DFT results

Zr4NiSn [I422] by DFT-LDA => density of states within about 0.2 eV of the Fermi energy 1.231 states/eV per atom
ordered Ge0.1Sn0.9 [R3m] by optB88-vdW => density of states within about 0.2 eV of the Fermi energy 0.090 states/eV per atom
Nb2TiSiC4 [P3m1], [1-100], [0001] shear strain component = +4.5% by HSE06 hybrid DFT (remark: doubtful: the k-mesh, or the interpolation on it, may be too coarse) => density of states within about 0.2 eV of the Fermi energy 0.304 states/eV per atom
lutetium scandium boride (LuSc3B8) [P6/mmm] by HISS => atomic volume 10.2 Å³/atom